First-principles data

[r²SCAN] Ba2InTaS6 [P21/c]: K0 = 71 GPa
[r²SCAN+rVV10] BaTe2O4F2·H2O [C2/c]: K0 = 37 GPa